Calculated properties

## Ba₆Pd₂Zn [P3̄1m, #162], (112̄0) slab, 7.9 Å thick film
MACE-MPA-0 (machine-learned potential) results
surface energy: 0.30 J/m2

## AuSbSn₄ [C2/c, #15], (110) slab, 11.4 Å thick film
HSE results
remark: doubtful: it includes the strain energy of another functional's geometry
surface energy: 0.29 J/m2

## CMoTi [R3m, #160], (112̄0) slab, 9.1 Å thick film
GGA-PBEsol results
surface energy: 3.36 J/m2

## Ag₂O₂Pd [C2/m, #12], (110) slab, 5.6 Å thick film
MACE-MPA-0 (machine-learned potential) results
remark: doubtful: the cells may differ in a second way, such as a distortion that only some of them made, so their differences needn't come from the stated change
surface energy: 0.92 J/m2

## Cr₈V [I4/mmm, #139], (100) slab, 17.0 Å thick film
r²SCAN results
remark: doubtful: a missing or small moment may come from starting with too little spin, or none
surface energy: 4.09 J/m2

## CdTe [Pbca, #61], (010) slab, 18.4 Å thick film
r²SCAN results
surface energy: 0.17 J/m2

## CGe₄Sn₃ [P3m1, #156], (112̄0) slab, 6.1 Å thick film
MACE-MPA-0 (machine-learned potential) results
surface energy: 0.42 J/m2

## CrGa₅Ti₆ [Immm, #71], (001) slab, 6.0 Å thick film
SevenNet-0 (machine-learned potential) results
surface energy: 1.43 J/m2

## Ga₅NiSc₆ [Cmmm, #65], (010) slab, 6.9 Å thick film
r2SCAN+rVV10 results
remark: doubtful: it includes the strain energy of another functional's geometry
surface energy: 1.44 J/m2

## AuPd₃Sn₆ [R3̄m, #166], (112̄0) slab, 4.4 Å thick film
r²SCAN results
surface energy: 0.70 J/m2

## Fe2CoPd3 [P4/mmm], (101) surface, 10.3 Å film
vdW-DF-cx results
remark: doubtful: it includes the strain energy of another functional's geometry
surface energy: 2.48 J/m2

## GeNi₃Se₄ [I4̄2m, #121], (100) slab, 13.4 Å thick film
SG4 results
remark: doubtful: it includes the strain energy of another functional's geometry
surface energy: 0.53 J/m2